Simulation summary

[HSE06 on r²SCAN+rVV10 geometries] GaN:Be,Ge (25 and 25 cat%, respectively), layered hexagonal structure with the layers fixed flat, stress-free, Ga24Be12Ge12N48 SQS supercell, one configuration (remark: not checked against measurements): highest filled level relative to the wurtzite phase's (aligned at the anions) = 1.04 eV, lowest empty level relative to the wurtzite phase's (aligned at the anions) = -0.26 eV
[HSE06 on r²SCAN+rVV10 geometries] Se-doped layered hexagonal ZnO, held flat, with Se on 4.17% of anion sites, unstrained Zn48O46Se2 supercell (remark: not checked against measurements): highest filled level relative to the wurtzite phase's (aligned at the anions) = 0.13 eV, lowest empty level relative to the wurtzite phase's (aligned at the anions) = 0.03 eV
[HSE06 on r²SCAN+rVV10 geometries] Be/Sn co-doped zinc-blende GaN (8.33% Be and 8.33% Sn, as fractions of cation sites), stress-free, Ga40Be4Sn4N48 SQS supercell, one configuration (remark: not checked against measurements): highest filled level relative to the wurtzite phase's (aligned at the anions) = -0.10 eV, lowest empty level relative to the wurtzite phase's (aligned at the anions) = -0.05 eV